monoclinic Br2Cl4KNiSb (C2, #5) by HSE06 → calculated bandgap energy 3.1 eV
tetragonal Be4MgTe5 (I-4m2, #119), using the Be4CdTe5 cell parameters by PBEsol0 → calculated minimum direct band gap 3.430 eV, median optical transition energy E_med 6.572 eV
1T-HfSe2 (P-3m1) by WC (remark: doubtful: it includes the strain energy of another functional's geometry) → total-energy difference E − E_Pnma -179.1 meV atom⁻¹
tetragonal FeIn2S4 (I-4, #82) by optB86b-vdW → total magnetic moment per atom 0.6 Bohr magnetons per atom
Mn3Ni (I4/mmm), at 2 GPa by CHGNet 0.3.0 (machine-learned potential) → volume per atom 11 Å^3/atom
monoclinic GeNSr2Zn (P2_1/m, #11) by PBEsol → lowest optical phonon frequency at Γ (imaginary shown as negative) 53.85 cm⁻¹
rhombohedral Ge7S6Se (R-3, #148) by PBEsol → calculated bandgap energy 0.0 eV
tetragonal Nb5S2 (I4/mmm, #139) by r2SCAN+D3(BJ) → lowest optical phonon frequency at Γ (imaginary shown as negative) 38.70 cm⁻¹
tetragonal Co3FeNi12 (P4/mmm, #123) by MACE-MPA-0 (machine-learned potential) → lowest optical phonon frequency at Γ (imaginary shown as negative) 87.85 cm⁻¹
orthorhombic La2Mg4PtZn (Amm2, #38) by r²SCAN → mass per unit volume 5.496 g/cm³, average nearest-neighbour interatomic distance 2.836 Å, cell parameter a 8.116 Å, cell length b 4.514 Å, length of lattice vector c 10.48 Å, mean bond length between the Zn site and its 9 nearest neighbours 2.943 Å
cubic Li9NO3 (Pm-3m, #221) by MACE-MPA-0+D3(BJ) (machine-learned potential) → heat of formation -1.4 eV/atom
cubic AgCl6Fr2 (Fm-3m, #225) by r²SCAN → heat of formation -1.2 eV/atom
HfS2 (P-3m1), on the lattice of HfSe2 by rev-vdW-DF2 → K0 17 GPa; vs experiment: unstrained HfS2 (P-3m1): bulk modulus = 31.9 GPa
AgCu3Ga3 (I4mm) by r²SCAN → mass per unit volume 8.469 g/cm³, average nearest-neighbour interatomic distance 2.546 Å, cell parameter a 3.274 Å, length of lattice vector c 18.57 Å, mean first-shell distance ⟨R⟩ for the Ga site 2.804 Å
tetragonal AgHfZr2 (P4/mmm, #123), (110) biaxial strain, ε = -1% by OFR2 → DOS near EF (about ±0.2 eV) 0.800 states/eV per atom, average Fermi velocity 2.865 10⁵ m/s, energy difference ΔE with respect to the unstrained lattice 1.942 meV atom⁻¹, average in-plane normal stress (+ tensile, − compressive) -1.456 GPa
hexagonal LiNbO2 (P6_3/mmc, #194), -3.6% axial strain along [11-20] at fixed cross-section by r²SCAN → me* 1.33 m_0